Computed values

Crystal  Symmetry  Functional  Atomic volume [Å^3/atom]
LuNa<sub>3</sub>Br<sub>6</sub>  R3, #146  PBEsol  30